r2SCAN meta-GGA run on Ti2MoAu in P4/mmm finished: D(E_F) with spin-orbit interaction = 0.79 per eV per atom
r²SCAN+rVV10 run on tetragonal La5IrSe4 in No. 139 finished: D(E_F) with spin-orbit interaction = 0.58 per eV per atom
r²SCAN+rVV10 run on orthorhombic Cs2Cu2VTe4 in No. 21 finished: D(E_F) with spin-orbit interaction = 0.27 per eV per atom
r²SCAN+rVV10 run on orthorhombic Ba2Pd2Bi3 in No. 63 finished: D(E_F) with spin-orbit interaction = 0.42 per eV per atom
r2SCAN meta-GGA run on cubic MgPtAuZn in No. 216 finished: D(E_F) with spin-orbit interaction = 0.30 per eV per atom
r2SCAN meta-GGA run on Rb2AlTe3O12 in R-3m finished: D(E_F) with spin-orbit interaction = 0.28 per eV per atom
r2SCAN meta-GGA run on orthorhombic La3Ir3Si2 in No. 62 finished: D(E_F) with spin-orbit interaction = 0.63 per eV per atom, cohesive energy with SOC = 6.00 eV per atom
r2SCAN meta-GGA run on orthorhombic TiW in No. 38 finished: D(E_F) with spin-orbit interaction = 0.96 per eV per atom, cohesive energy with SOC = 6.12 eV per atom
r2SCAN meta-GGA run on Sr3Pd2Sn4 in C2/m finished: D(E_F) with spin-orbit interaction = 0.24 per eV per atom
r2SCAN meta-GGA run on trigonal Ba3Pb2PaO9 in No. 164 finished: D(E_F) with spin-orbit interaction = 0.13 per eV per atom
r2SCAN meta-GGA run on tetragonal Ca2IrCu3Sn4 in No. 115 finished: D(E_F) with spin-orbit interaction = 0.44 per eV per atom
r²SCAN+U+rVV10 run on Cs3Mn2I8 in R-3m finished: D(E_F) with spin-orbit interaction = 0.41 per eV per atom
r2SCAN meta-GGA run on hexagonal Hf3Zr3MnTe2 in No. 189 finished: D(E_F) with spin-orbit interaction = 0.56 per eV per atom
r2SCAN meta-GGA run on MoNiPt2 in I4/mmm finished: D(E_F) with spin-orbit interaction = 0.70 per eV per atom
r2SCAN meta-GGA run on monoclinic CaPd3Sb2 in No. 12 finished: D(E_F) with spin-orbit interaction = 0.41 per eV per atom
r2SCAN meta-GGA run on HfVInC in P63mc finished: D(E_F) with spin-orbit interaction = 0.42 per eV per atom